Calculated properties

When a Zn atom (bonded to 5 O at 1.92 to 2.10 Å) in melt-quenched amorphous InGaZnO4 (quench rate 270 K/ps) (sample 5, generated by quenching, no defect introduced) is calculated with r2SCAN with semicore states (remark: such values missed their lab check; a learned potential made the glass), the ⁶⁷Zn C_Q is 23.5 MHz.